Simulation summary

Q: What does RPBE//rev-vdW-DF2 give for COOH(ads) on Rh(111) precovered with cyclopentadienyl (Cp) groups at 1.9 per nm² (1.57 nm² of surface per periodic cell) (remark: the same calculation in rev-vdW-DF2 missed its lab check on clean surfaces; the clean surface's cell may differ in width)?
A: The change in adsorption energy from the clean surface (positive if weaker) is 0.18 eV.

Task: estimate the RPBE//rev-vdW-DF2 result for hydrogen adatom on CN-precovered iridium (111) (6.2 × 10¹⁴ CN per cm²) (1.61 nm² of surface per periodic cell) (remark: the same calculation in rev-vdW-DF2 missed its lab check on clean surfaces; the search may have missed a lower arrangement of the layer; the clean surface's cell may differ in width).
Answer: change in adsorption energy from the clean surface (positive if weaker) 0.13 eV

Task: estimate the RPBE//rev-vdW-DF2 result for AlH3(N(CH3)3) adsorbed on Ru(0001) precovered with 2.5 acac per nm² (1.59 nm² cell, acac: acetylacetonate) (remark: the same calculation in rev-vdW-DF2 missed its lab check on clean surfaces; it may split as it lands; the clean surface's cell may differ in width).
Answer: change in adsorption energy from the clean surface (positive if weaker) 1.43 eV

Task: estimate the r²SCAN+rVV10//rev-vdW-DF2 result for MoCl5 on Mo(321) with 5.4 preadsorbed Al atoms per nm² (1.11 nm² of surface per periodic cell) (remark: the same calculation in rev-vdW-DF2 missed its lab check on clean surfaces; it may split as it lands; an adsorbed state may be short-lived; the clean surface was searched harder than the layer).
Answer: change in adsorption energy from the clean surface (positive if weaker) 2.49 eV

Q: What does RPBE//rev-vdW-DF2 give for SiHCl2/CoSi2(111) (Si-terminated) with 3.4 EtCp/nm² preadsorbed (1.49 nm² of surface per periodic cell) (remark: the same calculation in rev-vdW-DF2 missed its lab check on clean surfaces; the layer has a lower arrangement that the search missed; the clean surface's cell may differ in width)?
A: The change in adsorption energy from the clean surface (positive if weaker) is 0.78 eV.

Task: estimate the rev-vdW-DF2 result for Cu(Me-amd) adsorbed on Al-terminated θ-CuAl2(001) precovered with 2.7 CH3CH(CH2)CH3 per nm² (1.46 nm² cell, Me-amd: N,N'-dimethylacetamidinate) (remark: this method missed its lab check on clean surfaces; the surface itself rearranges; an adsorbed state may be short-lived; the search may have missed a lower arrangement of the layer).
Answer: change in adsorption energy from the clean surface (positive if weaker) 0.01 eV

Q: What does RPBE//rev-vdW-DF2 give for SiHCl3 on nickel-terminated δ-Ni2Si(100) (axes b < a < c) with a pre-existing chlorine coverage of 5.7 atoms per nm² (1.05 nm² of surface per periodic cell) (remark: the same calculation in rev-vdW-DF2 missed its lab check on clean surfaces; an adsorbed state may be short-lived; it may split as it lands)?
A: The change in adsorption energy from the clean surface (positive if weaker) is 1.09 eV.